DFT results

formula & space group & system & theory & remark & result & experiment \\
\hline
Ta$_4$Pt$_3$ & P6/mmm, No. 191 & - & hybrid DFT (HSE06) & - & D(E) averaged from about 0.2 eV below to about 0.2 eV above E$_F$ 0.364 states/eV per atom & - \\
In$_5$AlP$_2$As$_4$ & P4mm, No. 99 & +2% uniaxial deformation along [110], cell otherwise fixed & WC & - & calculated bandgap energy 0.00 eV & - \\
NaHSe & Ama2 & - & N12 & - & extinction coefficient at 193 nm 1.279; long-wavelength index of refraction (isotropic average) 1.788 & - \\
Ir$_3$Fe$_3$Pd & Cmcm, No. 63 & pressurized to 9 GPa & DFT (PBEsol) & - & calculated bandgap energy 0.00 eV & - \\
CaPdGa & P21/c & +3% biaxial strain in the (100) plane & rev-vdW-DF2 & - & D(E) averaged from about 0.4 eV below to about 0.4 eV above E$_F$ 0.421 states/eV per atom & - \\
Ir$_4$Cu$_3$Al & I4/mmm, No. 139 & - & DFT (LDA) & doubtful: it includes the strain energy of another functional's geometry & enthalpy of formation 0.02 eV atom⁻¹ & - \\
monoclinic Pt2 Se5 Te3 Zr2 & Pm & +0.8% strain applied along the [010] axis & BEEF-vdW & doubtful: so small a gap may close between the k-points & calculated bandgap energy 0.06 eV & - \\
RhPt$_5$ & Cmmm, No. 65 & - & DFT (PBEsol) & without LO-TO splitting & highest Γ-point phonon frequency 206 cm-1 & - \\
MgMnSe$_2$ & P$\bar{4}$m2, No. 115 & - & WC & - & highest spin magnetic moment among all atomic sites 4.183 μ_B; E$_{MCA}$ (positive: easy axis, negative: easy plane) 0.026 meV/atom; magneto-crystalline anisotropy energy (MAE) per volume (positive values favour an easy axis) 0.167 MJ/m³; orbital moment of the most magnetic element 0.014 μ_B & - \\
MgZrPd$_2$ & Fm$\bar{3}$m, No. 225 & - & WC & - & volume 17.1 Å3/atom & - \\
Ir$_6$NiRu & Cmmm, No. 65 & biaxial ε$_∥$ = +1.2%, (001) plane & DFT (r2SCAN) & - & volume 14.0 Å3/atom & - \\
BaGe$_3$O$_4$ & P$\bar{6}$2c, No. 190 & - & hybrid DFT (HSE06) & doubtful: it includes the strain energy of another functional's geometry & enthalpy of formation -1.73 eV atom⁻¹ & - \\
Hf$_3$PtS$_8$ & P$\bar{3}$m1, No. 164 & - & TM & - & average electron effective mass 0.61 m₀ & - \\
TaCo$_4$Al$_5$ & P4/mmm, No. 123 & - & MACE-MPA-0 (machine-learned potential) & - & min. optical phonon freq. at Γ (imag. as negative) 78.15 cm-1 & - \\
InGa$_3$N$_3$Sb & Cm, No. 8 & biaxial ε$_∥$ = -1.2%, (001) plane & AM05 & - & D(E) averaged from about 0.2 eV below to about 0.2 eV above E$_F$ 0.164 states/eV per atom; direction-averaged in-plane stress σ$_{ip}$ (positive for tension) -0.986 GPa & - \\
LuScSb & I4/mmm & - & DFT (r2SCAN) & - & enthalpy of formation -0.88 eV atom⁻¹ & - \\
CuCrTe$_2$ & Cm, No. 8 & - & N12 & not the ground state & calculated bandgap energy 0.00 eV & - \\
HfZrMoTiO$_8$ & P222, No. 16 & +1.6% uniaxial deformation along [010], cell otherwise fixed & MACE-MPA-0+D3(BJ) (machine-learned potential) & - & E$_{strain}$ 2.948 meV/atom; uniaxial stress (+ tensile, − compressive) 5.228 GPa & - \\
monoclinic Y$_2$O$_3$ & C2/m, No. 12 & biaxial ε$_∥$ = +3%, (010) plane & DFT (r2SCAN) & - & longest center-to-vertex distance in the Y coordination polyhedron 2.838 Å; strain along the (010) plane normal -2.108 % & - \\
Mn$_3$P & Cmcm, No. 63 & -2.4% uniaxial deformation along [010] & MACE-MPA-0 (machine-learned potential) & - & E$_{strain}$ 4.938 meV/atom; uniaxial stress (+ tensile, − compressive) -5.655 GPa & - \\
rhombohedral Bi2Se3 & R-3m & -1.5% uniaxial strain along [1-100] & HSE06+D3 & - & calculated bandgap energy 0.94 eV & unstrained Bi2Se3 (tetradymite, R-3m): band gap 0.27 eV (298 K) \\
Ca3Ga3Si2SbO14 & P321 & - & DFT (PBEsol) & doubtful & harmonic average of the effective mass of holes over crystal directions 5.127 m₀ & - \\
HfMo$_2$Se$_8$ & P$\bar{3}$m1, No. 164 & - & sX-LDA & - & calculated minimum vertical band gap 0.639 eV; harmonic average of the effective mass of holes over crystal directions 0.523 m₀ & - \\
Ni$_5$In & Cmmm, No. 65 & ferromagnetic (100) planes stacked antiferromagnetically & WC & - & D(E) averaged from about 0.4 eV below to about 0.4 eV above E$_F$ 1.657 states/eV per atom; highest spin magnetic moment among all atomic sites 0.002 μ_B & - \\